First-principles data

1. Ta2WNi9 (I4/mmm): r²SCAN volume 11.9 Å³/atom
2. monoclinic tellurium trioxide (TeO3) (C2/c): r²SCAN electronic permittivity by r2SCAN 4.68